Computed values

Crystal	Symmetry	Method	Bulk elastic modulus [GPa]
tetragonal Na3TaS4 (sodium tetrathiotantalate)	I-42m, No. 121	MACE-MPA-0 (machine-learned potential)	22
B2 RhGa	Pm-3m	LDA	229